DFT results

We ran r2SCAN+rVV10 on initially bare Si0.5Ge0.5(100), with buckled dimers (p(2×2)), after adsorbing 0.8 HF per nm² (1.23 nm² surface cell) (remark: one random arrangement of the alloy) and found that its avg. Bader partial charge, added F on 1 Si is -0.88 e and its d(F-Si), mean for added F bonded to 1 Si is 1.612 angstrom.
We ran r2SCAN+rVV10 on hydroxylated anatase TiO2(001), with 4.7 terminal OH per nm², after adsorbing 3.1 HF per nm² (1.28 nm² cell) and found that its avg. Bader partial charge, added F on 1 Ti is -0.68 e and its d(F-Ti), mean for added F bonded to 1 Ti is 1.810 angstrom.